DFT results

Formula; Space group; Case; Method; Remark; net magnetic moment μ [Bohr magnetons per atom]; experiment
NiMn4Li3O8; C2/m; -; PBE+U; -; 0.2; -
VMgPBr; Pmm2; -; DFT (PBE); -; 0.7; -
VBN2; P-6m2; -; DFT-LDA; "not the ground state; doubtful: it relaxed to a cell whose proportions differ from the given one's by over 8%"; 0.0; -
Ni6CoMn; R-3m; -; DFT (PBEsol); -; 1.0; -
Mn3Li5NaF18; C2; -; PBE+U; -; 0.3; -
Mn2PbGeO6; P4mm; -; rev-vdW-DF2; -; 0.6; -
Cu3Au-type MnNi3; -; -; DFT (PBEsol); -; 1.2; saturation moment per atom = 1.02 μB (atomically ordered)
PtCo2Fe2; I4mm; -; DFT-LDA; -; 1.7; -
MoLu2N2O2; P-6m2; at 2.5 GPa; HSE06 hybrid DFT; -; 0.2; -
La3Fe7Si2; P63/mmc; -; DFT (PBE); -; 0.0; -
Fe3C4; Fd-3m; on the lattice of Fe3O4; DFT (PBEsol); -; 0.5; -
FeSe; Cmme; -; rev-vdW-DF2; -; 0.0; -
Cr2TeO6; P42/mnm; (001) plane strained biaxially by +0.75%; LDA+U; not the ground state; 0.7; -
CrF2; P21/c; -; DFT (PBEsol); -; 1.3; -
PbRuSr2O6; I4/m; -; HSE06 hybrid DFT; -; 0.3; -
CuIrF8; Imm2; -2.25% axial strain along [100] at fixed cross-section; DFT (PBEsol); -; 0.2; -